| crystal | space group | system | method | remark | result |
|---|---|---|---|---|---|
| Ti | Im-3m | - | GFN1-xTB (tight binding) | doubtful: the cell is unstable against strain in DFT | second-order elastic constant C<sub>11</sub> 107.0 GPa; second-order elastic constant C<sub>12</sub> 152.6 GPa; second-order elastic constant C<sub>44</sub> 93.71 GPa |
| MgAgZnSn | F-43m | - | PET-OMAD-S (machine-learned potential) | - | second-order elastic constant C<sub>11</sub> 50.17 GPa; second-order elastic constant C<sub>12</sub> 75.76 GPa; second-order elastic constant C<sub>44</sub> 6.61 GPa |
| ScGaN<sub>2</sub> | R-3m, #166 | cell parameters taken from ScInN<sub>2</sub> | PET-MAD-S 1.6 (machine-learned potential) | - | second-order elastic constant C<sub>11</sub> 256.5 GPa; second-order elastic constant C<sub>12</sub> 55.88 GPa; second-order elastic constant C<sub>13</sub> 5.13 GPa; second-order elastic constant C<sub>33</sub> 314.0 GPa; second-order elastic constant C<sub>44</sub> 20.08 GPa |
| Ba<sub>2</sub>ZrTiS<sub>6</sub> | P-3m1, #164 | - | PET-OMat-S (machine-learned potential) | - | second-order elastic constant C<sub>11</sub> 71.15 GPa; second-order elastic constant C<sub>12</sub> 26.77 GPa; second-order elastic constant C<sub>13</sub> 9.42 GPa; second-order elastic constant C<sub>33</sub> 82.58 GPa; second-order elastic constant C<sub>44</sub> -2.62 GPa |
| silver selenide | Fm-3m, #225 | - | LDA | - | second-order elastic constant C<sub>11</sub> 83.19 GPa; second-order elastic constant C<sub>12</sub> 85.59 GPa; second-order elastic constant C<sub>44</sub> 2.33 GPa |
| W<sub>5</sub>HfCN<sub>5</sub> | P3m1, #156 | - | PET-OMAD-S (machine-learned potential) | - | second-order elastic constant C<sub>11</sub> 382.0 GPa; second-order elastic constant C<sub>12</sub> 310.1 GPa; second-order elastic constant C<sub>13</sub> 190.3 GPa; second-order elastic constant C<sub>33</sub> 387.2 GPa; second-order elastic constant C<sub>44</sub> -4.27 GPa |
| KSrAl7Ge | P4mm | - | PET-OMat-S (machine-learned potential) | - | second-order elastic constant C<sub>11</sub> 76.15 GPa; second-order elastic constant C<sub>12</sub> 30.81 GPa; second-order elastic constant C<sub>13</sub> 33.93 GPa; second-order elastic constant C<sub>33</sub> 100.1 GPa; second-order elastic constant C<sub>44</sub> -9.07 GPa |
| Ag<sub>2</sub>La<sub>2</sub>Si<sub>3</sub>O<sub>10</sub> | I4/mmm, #139 | - | GGA-PBEsol | doubtful: the cell is unstable against strain in DFT | second-order elastic constant C<sub>11</sub> 314.6 GPa; second-order elastic constant C<sub>12</sub> 159.8 GPa; second-order elastic constant C<sub>13</sub> 114.5 GPa; second-order elastic constant C<sub>33</sub> 215.7 GPa; second-order elastic constant C<sub>44</sub> -65.46 GPa |